First-principles data

According to binary-encounter-Bethe (BEB) theory on G0W0 levels//ωB97X-D3(BJ), gaseous IrF6 (name: iridium hexafluoride) (remark: not checked against measurements) has a total electron ionization cross section at 200 eV of 10.7 Å², a total electron ionization cross section at 500 eV of 7.19 Å² and a total electron ionization cross section at 1000 eV of 4.61 Å². According to binary-encounter-Bethe (BEB) theory on G0W0 levels//ωB97X-D3(BJ), gaseous AlF3(OMe2) (name: (dimethyl ether)trifluoroaluminium) (remark: not checked against measurements) has a total electron ionization cross section at 200 eV of 11.1 Å², a total electron ionization cross section at 500 eV of 7.01 Å² and a total electron ionization cross section at 1000 eV of 4.38 Å². According to binary-encounter-Bethe (BEB) theory on G0W0 levels//ωB97X-D3(BJ), gaseous SiHF3 (name: trifluorosilane) (remark: not checked against measurements) has a total electron ionization cross section at 200 eV of 5.41 Å², a total electron ionization cross section at 500 eV of 3.55 Å² and a total electron ionization cross section at 1000 eV of 2.25 Å². According to binary-encounter-Bethe (BEB) theory on G0W0 levels//ωB97X-D3(BJ), gaseous SiH3F (name: fluorosilane) (remark: not checked against measurements) has a total electron ionization cross section at 200 eV of 4.08 Å², a total electron ionization cross section at 500 eV of 2.47 Å² and a total electron ionization cross section at 1000 eV of 1.52 Å². At the binary-encounter-Bethe (BEB) theory on G0W0 levels//ωB97X-D3(BJ) level, gaseous BOCl2 (name: dichlorooxoboron) (remark: not checked against measurements) shows a total electron ionization cross section at 200 eV of 7.25 Å², a total electron ionization cross section at 500 eV of 4.28 Å² and a total electron ionization cross section at 1000 eV of 2.60 Å². According to binary-encounter-Bethe (BEB) theory on G0W0 levels//ωB97X-D3(BJ), gaseous RuO3F2 (name: difluorotrioxoruthenium) (remark: not checked against measurements; spin-contaminated) has a total electron ionization cross section at 200 eV of 9.81 Å², a total electron ionization cross section at 500 eV of 6.42 Å² and a total electron ionization cross section at 1000 eV of 4.07 Å².